First-principles data

| Crystal | Symmetry | Theory | Magnetic moment per atom [Bohr magnetons per atom] |
|---|---|---|---|
| Y2FeNi3P4 | #115 | r2SCAN | 0.00 |